Q: What does DFT-PBE give for the (11$\bar{2}$0) facet of GaInP$_{2}$ (P3m1) (4.0-Å-thick slab)?
A: The ionization potential is 5.7 eV.

Q: What does DFT-r2SCAN give for a Si-for-Ga substitution (Si$_{\mathrm{Ga}}$) in A15 GaNb$_{3}$ (sublattice concentration 1/8)?
A: The near-Fermi-level density of states (DOS, window half-width ≈ 0.4 eV) is 1.117 states/eV per atom.